Calculated properties

Formula & Space group & Method & θ$_{D}$ from the mean sound velocity [K] \\
\hline
CaZn$_{2}$Si & R$\bar{3}$m & PBEsol & 313.0 \\
Cs$_{4}$BeSb$_{2}$ & R$\bar{3}$m & HSE06 & 100.6 \\
Al2As3GaInSb & Cm, #8 & MACE-MPA-0 (machine-learned potential) & 258.8 \\
Cd6BeS7 & R3m & PBEsol & 221.3 \\
I3K2Rb & P-3m1, #164 & PBEsol & 122.9 \\
BaGa2O4 & I41/a & HISS+SOC & 298.3 \\
Ca$_{2}$Pt$_{5}$AuAl$_{4}$ & Cmmm & PBEsol & 323.2 \\
SrC$_{2}$-II & - & r²SCAN & 280.6 \\
MgCd$_{4}$Se$_{5}$ & I$\bar{4}$ & PBEsol & 189.6 \\
BeAl$_{2}$Te$_{4}$ & I$\bar{4}$ & PBEsol & 243.3 \\
TaVGe & P$\bar{6}$2m & MACE-MPA-0 (machine-learned potential) & 388.3 \\
Ga$_{2}$InNSb$_{2}$ & Imm2 & PBEsol & 269.9 \\
Ca$_{2}$Zr$_{3}$O$_{8}$ & C2/m & PBE0 & 479.6 \\
Hf$_{4}$AuZn & Cmmm & PBEsol & 258.3 \\
InGaAlN3 & Pmm2 & PET-OMat-S (machine-learned potential) & 567.3 \\
CaPbC4N4S4 & C2 & PBEsol & 283.4 \\